{"compound": "CaAl2O4", "space_group": "R3, rhombohedral", "method": "r2SCAN", "ρ [g/cm^3]": 1.97, "signed distance to the hull of all other phases (positive above) [meV atom⁻¹]": 150, "atomisation energy per atom [eV/atom]": 6.12, "observed": "CaAl2O4 (P21/c): density 2.98 g/cm³"}
{"compound": "Tl2MgSnTe4", "space_group": "I-42m, tetragonal", "method": "r2SCAN+rVV10", "ρ [g/cm^3]": 6.76, "signed distance to the hull of all other phases (positive above) [meV atom⁻¹]": -12, "atomisation energy per atom [eV/atom]": 3.01}
{"compound": "Si2B6As", "space_group": "Ccce", "method": "r2SCAN+rVV10", "ρ [g/cm^3]": 3.02, "atomisation energy per atom [eV/atom]": 5.74}
{"compound": "ScCm7Mo6O30", "space_group": "R-3, rhombohedral", "method": "r2SCAN+U", "ρ [g/cm^3]": 8.49, "signed distance to the hull of all other phases (positive above) [meV atom⁻¹]": 25}
{"compound": "Hg3Mo8Se16", "space_group": "P-3m1, trigonal", "method": "r2SCAN+rVV10", "ρ [g/cm^3]": 7.21, "signed distance to the hull of all other phases (positive above) [meV atom⁻¹]": 25, "atomisation energy per atom [eV/atom]": 4.11}
{"compound": "Tb2MgNi6Al8Si", "space_group": "Cmmm, orthorhombic", "method": "PBEsol", "ρ [g/cm^3]": 5.79, "D(EF) [per eV per atom]": 0.36}
{"compound": "Ni2Al5Te2", "space_group": "P-3m1, trigonal", "method": "r2SCAN+rVV10", "ρ [g/cm^3]": 4.75, "signed distance to the hull of all other phases (positive above) [meV atom⁻¹]": 90, "atomisation energy per atom [eV/atom]": 4.18, "D(EF) [per eV per atom]": 0.28}
{"compound": "Ti2FeNiAs2", "space_group": "I-42d", "method": "r2SCAN", "ρ [g/cm^3]": 6.85, "signed distance to the hull of all other phases (positive above) [meV atom⁻¹]": 1, "atomisation energy per atom [eV/atom]": 4.83}